mBEEF predicts that HfZr3N4 [P4/mmm] has a N(E) within ~0.2 eV of EF of 0.309 states/eV per atom.
hybrid DFT (HSE06) predicts that the (001) surface of ZrCoGe [Pnma] (14.3 Å film) has a N(E) within ~0.2 eV of EF of 0.496 states/eV per atom.